Calculated properties

Q: What does r²SCAN on r²SCAN+rVV10 geometries give for an O atom (in C6H18N3O3Sn; bonded to O and C; accepting an H bond from O) of the adsorbed product of the step O-Sn(NMe2)3* + O3 → O-Sn(NMe2)2(NMeCH2-OOOH)* (earlier: Sn(NMe2)4 binds at O-H and loses NMe2 as HNMe2) on OH-terminated α-cristobalite SiO2(101) bearing 4.9 single Si–OH groups per square nanometer (coverage 0.61 per nm²) (remark: the product may have lower forms; less sure, as electrons probably drifted into a level that the hole pulls down)?
A: The Bader charge of O (with the core hole, counting its charge) is -0.33 e and the adsorbate's gain of Bader electrons with the core hole (which overstates the charge transfer) is 0.09.